Calculated properties

With HSE06 + SOC, we obtain for kesterite AgCuZnSnSe4 an intrinsic thermopower at 600 K of -449 μV/K and an intrinsic thermopower at 900 K of -286 μV/K.